Computed values

According to r2SCAN+U, MnF2 (P42/nmc) has a calculated minimum direct band gap of 4.06 eV. Measurements on MnF2 (rutile, P42/mnm) find a band gap of 9.0 eV.

According to r2SCAN, LaCdPO (P4/nmm) has an atomic volume of 19.9 Å3/atom.

At the r2SCAN level, Na2Ni2SnO6 (C2) shows an atomic volume of 11.5 Å3/atom.

At the HSE06+D3 level, Pd3IBr5 (P1) shows a calculated minimum direct band gap of 1.65 eV, a mass density of 5.81 g/cm³ and an energy relative to competing phases of 56 meV/atom.

According to PBE, CsCr5S8 (C2/m) has a largest atom-resolved magnetic moment of 2.62 μB, a magnetisation μ0M of 0.00 T and an energy gain of the FM state over the most stable alternative spin configuration of -40 meV per magnetic atom.

According to r2SCAN, Ce2In4SnBi (I4/mmm) has an atomic volume of 27.0 Å3/atom.

At the r2SCAN level, PdSnF8 (C2/c) shows an atomic volume of 13.4 Å3/atom.

At the r2SCAN level, K2CS3 (C2/c) shows an atomic volume of 32.4 Å3/atom.

According to r2SCAN+rVV10, CsNa2Bi (P6_3/mmc) has a heat of formation of -0.45 eV/atom.

According to r2SCAN, AgCu3O4 (R-3) has an atomic volume of 10.6 Å3/atom.

According to an independent-particle absorption spectrum (r2SCAN+U, shifted to HSE06's gap), V2SiO4 (Fd-3m) (gap: HSE06, wavelength: 589, thickness: 500) has a calculated absorption onset relative to the band gap of 0.03 eV, a real part of the complex refractive index at 589 nm of 2.13 and a refractive-index anisotropy at 589 nm of 0.022.

At the r2SCAN+rVV10 level, Lu4Bi3 (I-43d) shows a mass density of 11.55 g/cm³, an energy relative to competing phases of 81 meV/atom, an atomisation energy per atom of 4.43 eV/atom and a DOS at the Fermi level of 0.54 per eV per atom.

According to r2SCAN, Ruddlesden–Popper Na2La2Ti3O10 has a bulk elastic modulus of 135 GPa.

According to r2SCAN, Ni2O3 (C2/m) has a net spin moment of 0.00 μ_B/atom.

According to PBE, Lu7Ni3 (P63mc) has a mass density of 10.02 g/cm³, an atomisation energy per atom of 4.63 eV/atom and a DOS at the Fermi level of 1.48 per eV per atom.

At the r2SCAN level, MgCuBe (Imma) shows a calculated bandgap energy of 0.00 eV.